* the reactant complex of the gas-phase ligand exchange Mo((CH3)3CN)2(N(CH3)2)2 + SiH2Cl2 → MoH((CH3)3CN)2(N(CH3)2) + SiHCl2N(CH3)2, singlet: r2SCAN-D4//ωB97X-D3(BJ) (remark: not checked against measurements) enthalpy at 298 K relative to the separated reactants -26.6 kJ/mol
* acetylacetone (enol) adsorbed on Si(111), with one F on each top Si atom, adsorbed as the whole molecule, 0.87 per square nanometre: RPBE-D3//r2SCAN+rVV10 (remark: not checked against measurements; an idealized termination) adsorption energy (negative if bound) -0.21 eV
* short-circuited capacitor of tetragonal P4mm KNbO₃(001) with Co-terminated CoAl(001) electrodes, 16 cation planes thick, ending in NbO₂ below and KO above, CsCl-type CoAl strained to fit the film, abrupt single-domain model, polarized toward the top interface: RPBE on r2SCAN+rVV10 geometries (remark: the same calculation in HSE06 missed its lab check; carriers spilled into the film in r2SCAN+rVV10, so barriers and fields reflect a pinned band edge, not the interface) electron barrier (interface that the polarization points away from) 0.32 eV, electron barrier (interface that the polarization points toward) -0.22 eV, hole barrier (interface that the polarization points away from) 1.32 eV, hole barrier (interface that the polarization points toward) 1.86 eV
* the reaction Zr(CH3CH(CH2)CH3)Cp2Cl* → Zr(CH3C(CH2)CH3)Cp2Cl* + H* on Al-terminated D023-ZrAl3(110): rev-vdW-DF2 (remark: this method missed its lab check) activation barrier from the adsorbed reactant 1.12 eV
* 4H-SiC (P6₃mc, #186), vanadium incorporated on the Si sublattice adjacent to Cl incorporated on the C sublattice, on the quasi-cubic site of C and the quasi-cubic site of Si, net spin 2 μB at charge +2 and 3 μB at charge +1: DD-r2SCAN (remark: the spin is unsure; such values missed their lab check) emission width at 0 K (hole capture at charge +1) 0.47 eV
* the reaction AlH(CH3)2* → Al(CH3)2* + H* on Al/Sc-terminated Al3Sc(111) precovered with 2.5 Me-amd per nm², 2.03 nm² cell, Me-amd: N,N'-dimethylacetamidinate: harmonic transition-state theory on RPBE//rev-vdW-DF2 log10 of the backward rate constant in s⁻¹ (300 °C, per site at unit coverages) 10.0, log10 of the reaction probability per collision from the gas (300 °C, if the layer doesn't block it) -10.4
* AuAl2 (Fm-3m), Zn migration by the vacancy mechanism, on Al's site, paired with a vacancy of Al: optB86b-vdW on r2SCAN geometries (remark: not checked against measurements; activation energies built on it missed their lab check) migration barrier (in all three dimensions) 0.94 eV, top of the highest hop in which the guest moves (above the lowest guest-vacancy pair) 0.73 eV
* ferroelectric orthorhombic HfO₂, N incorporated on the O sublattice adjacent to N incorporated on the O sublattice, charge +1, spin 1/2, on the O site with 3 Hf at a mean 2.10 Å and the O site with 3 Hf at a mean 2.10 Å, about C1 symmetry, nucleus: Hf with 6 O at 2.04 to 2.25 Å and 1 N at 2.35 Å, 3.2 Å from the atom with the most spin: r2SCAN on HSE06 geometries (remark: the electron may be partly the host's own; the isotropic part lacks core polarization) isotropic ¹⁷⁷Hf hyperfine coupling a 77.3 MHz, axial ¹⁷⁷Hf hyperfine coupling b (A∥ = a + 2b) 5.19 MHz
* HfN (Fm-3m), Rh migration by the vacancy mechanism, on Hf's site, paired with a vacancy of Hf: RPBE on r2SCAN geometries (remark: not checked against measurements; activation energies built on it missed their lab check) migration barrier (in all three dimensions) 2.55 eV, top of the highest hop in which the guest moves (above the lowest guest-vacancy pair) 0.79 eV
* the aqueous cleavage of the Al-Sb bond of AlCl2(H2O)-SbH2 (a cluster model of AlSb) by H3PO4, 3 further explicit waters, etchant at 1 mol/L, a path on which the metal first binds the new group: LC-ωPBE-D3(BJ)/SMD//B3LYP-D4 (remark: this method missed its lab check; includes the metal's uptake of water; the metal may hold too few waters) Gibbs energy of the reactant complex relative to the separated reactants (25 °C) 2.8 kJ/mol, Gibbs energy of the first transition state relative to the separated reactants (Al-O forms and H transfer, 25 °C) 21.2 kJ/mol, Gibbs energy of the intermediate relative to the separated reactants (with the bond whole and a new group other than water on the metal, 25 °C) -31.8 kJ/mol, Gibbs energy of the second transition state relative to the separated reactants (Al-Sb breaks and 2 H transfers, 25 °C) 0.6 kJ/mol, Gibbs energy of the product complex relative to the separated reactants (25 °C) -109.4 kJ/mol
* Ge–H oxidation reaction of Ge(GeH₃)₂(OH)-H (a model cluster for germanium) with the HO₂⁻ ion in aqueous solution, 3 additional explicit water molecules, 1 M etchant, single-step oxidation: PBE0-D3(BJ)/SMD//B3LYP-D4 (remark: this method missed its lab check) Gibbs energy of the transition state relative to the separated reactants (Ge-O forms, H-O forms, Ge-H breaks, O-O breaks and H transfer, 25 °C) 100.5 kJ/mol
* electron ionization of gaseous Cr(CO)₅(N₂) with neutral loss of Cr(CO)₅ to leave N₂⁺ and 2 free electrons: ωB97M-V//ωB97X-D3(BJ) thermochemical threshold energy at 0 K 16.75 eV
* one He atom on free-standing graphene with a 16-atom hole (four rings, fused as in pyrene) whose 10 rim atoms each carry one F, in its physisorption well: HSE06-D3(BJ) on r2SCAN+rVV10 geometries (remark: the spin state depends on the k-mesh) net spin moment 0.94 μB
* clean GaAs(110), band of the antisymmetric Mo-O stretch of O bonded to Ga and Mo (one mode per cell) at the reacting site after the step MoO2Cl2 → MoO2Cl* + Cl*, lateral cell size 1.4 nm²: DFT-PBEsol (remark: not checked against measurements; the product may have lower forms) infrared intensity (per cell, field normal to the surface) 0.0 km/mol
* reaction Al(iPr-amd)(CH3)* → Al(iPr-amd)* + CH3* on Al/Cu-terminated θ-CuAl2(101), iPr-amd: N,N'-diisopropylacetamidinate: optB88-vdW//rev-vdW-DF2 (remark: this method puts whole depositions too far uphill) reaction energy (each species adsorbed separately) 0.40 eV
* a Ga vacancy near the interface of pseudomorphic Al0.5Ga0.5N on GaN(0001), 3.6 Å into the GaN from interface 1, the Ga face, (0001), of GaN against Al0.5Ga0.5N, at a site bonded to 4 N: hybrid DFT (HSE06) (remark: one site in one model; the defect moves or rebonds away from this site; a broken-symmetry spin state; this method missed its lab check) effective correlation energy U (charge +2) 0.02 eV, effective correlation energy U (charge +1) -0.24 eV